r2SCAN gives the P interstitial in normal spinel magnesium aluminate (remark: this charge state isn't settled) a shortest P–O separation, defect charge +3 of 1.58 angstrom, a shortest P–O separation, defect charge 0 of 1.62 angstrom and a shortest P–O separation, defect charge -1 of 1.68 angstrom.